According to r²SCAN, Mo Σ7 (321)[-111] symmetric tilt GB (bcc) containing Pd (Mo substitutional site, 2.3 Å off the boundary plane, 1 solute/0.93 nm²) (remark: this method missed its lab check) has a dopant or impurity segregation energy, bulk Mo substitutional site as zero (negative if trapped) of -0.40 eV.